DFT results

Al<sub>4</sub>Co<sub>5</sub>Fe, (110) slab, around 8 angstroms thick, outermost aluminum swapped out for tin; vdW-DF2; density of states within about 0.2 eV of the Fermi level 0.539 states/eV per atom; spin polarisation near the Fermi level -7.66 %; largest spin moment on one atom 2.608 μB
V<sub>2</sub>TiC in Cmcm, (010) surface, 8.6 Å thick; PBEsol; density of states within about 0.2 eV of the Fermi level 0.934 states/eV per atom
RhNb<sub>4</sub>Ti<sub>4</sub> in I4/mmm, (100) surface, 9.6 Å thick; HISS; density of states within about 0.2 eV of the Fermi level 0.673 states/eV per atom
Cu<sub>2</sub>Ag in I4/mmm, (110) surface, 9.6 Å thick; vdW-DF-C09; density of states within about 0.2 eV of the Fermi level 0.282 states/eV per atom
AlAg in P2<sub>1</sub>/m, (001) surface, 19.9 Å thick; PBEsol; density of states within about 0.2 eV of the Fermi level 0.261 states/eV per atom
RuV<sub>2</sub>Ti in F-43m; PBEsol; density of states within about 0.2 eV of the Fermi level 1.124 states/eV per atom; mean Fermi velocity 3.847 10⁵ m/s; shear modulus (Hill average) 65.98 GPa; Young's modulus (Hill average) 179.5 GPa; elastic constant C11 345.9 GPa; elastic constant C12 148.8 GPa
Zr<sub>8</sub>La in I4/mmm; PBEsol; density of states within about 0.2 eV of the Fermi level 1.405 states/eV per atom; shear modulus (Hill average) 27.15 GPa; Young's modulus (Hill average) 73.36 GPa; elastic constant C11 128.3 GPa; elastic constant C12 37.42 GPa; elastic constant C13 76.89 GPa
Ni<sub>2</sub>PdPt<sub>2</sub>Fe<sub>5</sub> in P4/mmm, (110) surface, 7.4 Å thick; PBEsol; density of states within about 0.2 eV of the Fermi level 1.012 states/eV per atom; spin polarisation near the Fermi level -57.33 %; largest spin moment on one atom 3.128 μB